Calculated properties

Compound	Symmetry	Functional	Energy above hull [meV/atom]	Cohesive energy [eV/atom]	Density [g/cm³]	Formation energy with spin-orbit coupling [eV/atom]
AgPuTe2	P-421m	r²SCAN+rVV10	33	3.87	8.24	-0.865